Q: What does HSE03 give for HfO8TiZr2 (I-4, no. 82)?
A: The calculated widest gap near the Fermi level is 4.787 eV and the calculated gap between filled and empty levels is 4.787 eV.

Q: What does PBE give for the (110) PW surface (I41md, no. 109) (3.4 Å film)?
A: The surface energy is 2.00 J/m2.

Q: What does PBE give for the neutral Mg_Cu defect in As4Cu3Mg3 (P-43m, no. 215) (40-atom cell)?
A: The density of states within about 0.4 eV of the Fermi level is 0.429 states/eV per atom.

Task: estimate the PET-OMAD-S (machine-learned potential) result for Cs2I6Sn (Fm-3m, no. 225).
Answer: shear modulus (Hill average) 6.33 GPa, Young's modulus (Hill average) 15.90 GPa, elastic constant C11 16.37 GPa, elastic constant C12 8.09 GPa, elastic constant C44 8.41 GPa and Poisson's ratio (Hill average) 0.256

Task: estimate the HSE06@PBE result for ordered Hf0.5Zr0.5O2 (I41/a, no. 88).
Answer: calculated band gap 6.28 eV

Q: What does PBEsol give for the (11-20) PbS2Zn surface (R3m, no. 160) (3.9 Å film)?
A: The electron affinity is 3.38 eV.

Task: estimate the PBEsol result for the (010) surface of AlGa3As4 (Cm) (4.0 Å film).
Answer: ionization potential 5.49 eV

Q: What does Stillinger-Weber (force field) give for Cd4HgSTe4 (Imm2, no. 44)?
A: The bulk modulus is 47 GPa.